Computed values

Formula, Symmetry, Theory, Remark, Static dielectric constant
calcite LuBO3, -, r2SCAN, -, 11.8
Zn3AsPO8, P1, PBEsol+U, -, 9.5
Cs3Au2I, P4/mmm, PBEsol, -, 8.7
Mg2Zn3S3O2, No. 1, PBEsol, -, 9.0
Cd2Si2As3P, C2, PBEsol, doubtful, 15.3
Na10AsPO8Te2, P-4m2, PBEsol, -, 7.1
lithium aluminum oxide LiAlO2, No. 160, PBEsol, -, 8.4
MnAlSi, I4mm, PBEsol, doubtful, 45.0
Ca3GeN3, R-3, PBEsol, doubtful, 15.1
CaSnCd2O4, Pmm2, PBEsol, -, 12.4
AgBC4P4, No. 215, PBEsol, -, 4.1
ordered K0.25Rb0.75LiTe, No. 107, PBEsol, -, 8.5
NaLi2Nb3Rh3In3, No. 44, PBEsol, doubtful, 42.1
InGaAlN3, Imm2, PBEsol, doubtful, 11.1
strontium magnesium hydride SrMg2H6, No. 162, PBEsol, -, 23.0
ordered Mg0.5Hg0.5Te, No. 122, N12, doubtful, 14.1
rubidium cadmium phosphide Rb4CdP2, No. 166, PBEsol, doubtful, 8.6
zinc cadmium mercury sulfide ZnCdHgS3, No. 9, PBEsol, doubtful, 12.1
ZrSnGeSiO8, No. 6, PBEsol, -, 20.2
lithium silver aluminum selenide LiAgAl2Se4, No. 82, PBEsol, -, 8.3
LiScPdGe, F-43m, PBEsol, doubtful, 25.2
ordered LiTa1.75Nb1.25O8, No. 1, PBEsol, -, 31.5
Zn3Si2GeP6, C2, PBEsol, doubtful, 13.3
Al2PBi, I-42d, PBEsol, doubtful, 15.0